Computed values

Crystal; Symmetry; System; Method; Remark; Highest-frequency Γ mode without LO–TO splitting [cm-1]
GaIn5Rh4Ru2; I4mm; +3% uniaxial deformation along [110], cell otherwise fixed; PBEsol; without LO-TO splitting; 219
LaAg2InO4; P-3m1; -; HSE06; without LO-TO splitting; 630